compound & symmetry & system & functional & remark & calculated E$_g$ (direct) [eV] \\
\hline
magnesium pyrovanadate & C2/m & (110) facet, 15.1 Å film & HISS & - & 5.207 \\
TlInSe & C2/m & (100) facet, 10.8 Å film & HSE06 & - & 0.847 \\
Bi$_2$In$_3$SbTe$_9$ & Cm & two-dimensional structure, 2 layers & HSE06+D3 & - & 0.956 \\
In$_2$Ga$_2$AlSb$_5$ & I$\bar{4}$m2 & (100) facet, 4.4 Å film & HSE12s & - & 1.414 \\
Ga$_6$P$_5$Sb & Cm & (010) facet, 17.6 Å film & HISS & - & 1.597 \\
AgBS$_2$ & C2/c & - & HSE06 & doubtful: it relaxed to a cell whose proportions differ from the given one's by over 8% & 3.323 \\
YSeO3F & P21/m & - & rev-vdW-DF2 & - & 4.245 \\
HfPt$_2$S$_6$ & R$\bar{3}$ & two-dimensional structure, 2 layers & HSE06+D3 & - & 2.416 \\
Na5HCl4 & I4/mmm & - & TASK & - & 7.257 \\
rocksalt barium polonide & - & (110) facet, 12.5 Å film & r²SCAN & - & 1.442 \\
ZrSn$_2$S$_6$ & P$\bar{3}$1m & two-dimensional structure, 3 layers & LDA & - & 0.726 \\
potassium monophosphide & P2$_1$2$_1$2$_1$ & (100) facet, 6.0 Å film & HSE06 & - & 1.568 \\